Computed values

1. (010) Ga<sub>4</sub>Se<sub>3</sub>Te<sub>3</sub> surface in Cm, No. 8, d<sub>slab</sub> = 8.1 Å: HSE06 calculated smallest direct gap 2.381 eV
2. (110) ZnRh<sub>3</sub>Cr<sub>2</sub> surface in P4/mmm, No. 123, d<sub>slab</sub> = 8.5 Å: PBEsol surface energy σ 2.13 J/m²
3. Al<sub>4</sub>CuPt<sub>3</sub>Ca<sub>2</sub> in C222, No. 21, nickel on the aluminum site (site 1 of 3), substitution level 1/12: r2SCAN substitution energy E<sub>sub</sub> 1.48 eV
4. Ni<sub>3</sub>PdSr<sub>2</sub>Ge<sub>4</sub> in C222, No. 21, arsenic on the germanium site (site 1 of 3), substitution level 1/12: PBEsol cell length a 5.963 Å, lattice parameter b 5.973 Å, cell length c 9.771 Å, doped-site bond distance d<sub>avg</sub>, averaged over the 4 nearest neighbours 2.402 Å, relative change in mean atomic volume 0.049 %
5. D019 Ti3Sn in P63/mmc, Pt substituting for Sn, 8.33% Pt: HSEsol (remark: doubtful: the average over energy may be far from the value at the Fermi level itself, and can even change the other way) electronic DOS in a window of about ±0.4 eV centered on the Fermi energy 0.695 states/eV per atom
6. VCo2NiSi5 in P3m1, As substituting for Si (site 1 of 5), 1 in 20: r2SCAN+rVV10 substitution energy E<sub>sub</sub> 0.82 eV
7. Pt<sub>3</sub>SnSSe<sub>7</sub> in P3m1, No. 156, neutral oxygen interstitial, supercell of 48 atoms: rVV10 electronic DOS in a window of about ±0.4 eV centered on the Fermi energy 0.220 states/eV per atom
8. Sc7BCl12 in R-3, Hf substituting for Sc (next to 6 Cl), 1 in 14: PBEsol electronic DOS in a window of about ±0.4 eV centered on the Fermi energy 0.377 states/eV per atom
9. Nb<sub>2</sub>MnTi<sub>7</sub>Hf<sub>2</sub>N<sub>12</sub> in Imma, No. 74, long dopant–dopant distance: r2SCAN DOS spin polarization near E<sub>F</sub> -1.64 %, pair binding energy (negative = bound) 0.013 eV
10. As<sub>4</sub>SO<sub>3</sub> in P1, No. 1: rVV10 polycrystalline shear modulus in the Voigt-Reuss-Hill approximation 11.35 GPa, Hill-averaged Young's modulus 29.74 GPa, maximum phonon frequency at Γ (simulation cell) 546.6 cm⁻¹, polycrystalline Poisson's ratio ν (Hill average) 0.310
11. CaMgLaAg in P4mm: PET-MAD-S 1.6 (machine-learned potential) (remark: without LO-TO splitting) top zone-centre optical mode 196 cm⁻¹
12. (110) ZnAg<sub>2</sub>F<sub>5</sub> surface in Cmcm, No. 63, d<sub>slab</sub> = 8.0 Å: SOGGA work function φ 6.56 eV